| crystal | symmetry | functional | average electron effective mass [m₀] |
|---|---|---|---|
| monoclinic C14H18Cl2N2PdS2 | P2_1/c | r²SCAN+rVV10 | 12.00 |
| monoclinic Nd2MgFeO6 | P2_1/c | r²SCAN+U | 10.00 |
| C7H9CuIN | C2/c | r²SCAN+rVV10 | 2.60 |
| SrCaTi2Ge2O10 | P21 | r2SCAN meta-GGA | 1.60 |
| triclinic C14H8Br6 | P-1 | r²SCAN+rVV10 | 3.70 |
| triclinic C6H6I2N2O | P-1 | r²SCAN+rVV10 | 3.90 |
| triclinic C40H24S2 | P-1 | r²SCAN+rVV10 | 1.20 |
| PbMgIn2Br6 | R3 | r²SCAN+rVV10 | 0.93 |
| monoclinic RbKFe2I8 | C2/m | r²SCAN+U+rVV10 | 23.00 |
| C26H16F8P2 | P-1 | r²SCAN+rVV10 | 6.60 |
| monoclinic Pb2UO5 | C2/c | r2SCAN meta-GGA | 35.00 |
| orthorhombic Sb3AsS6 | Pmc2_1 | r²SCAN+rVV10 | 0.46 |
| Rb3InP2 | P-1 | r²SCAN+rVV10 | 0.24 |
| rhombohedral Na4BeP2 | R-3m | r2SCAN meta-GGA | 0.27 |
| moschelite (HgI) | I4/mmm | r²SCAN+rVV10 | 0.21 |
| C7H8N2S | P21/c | r²SCAN+rVV10 | 4.80 |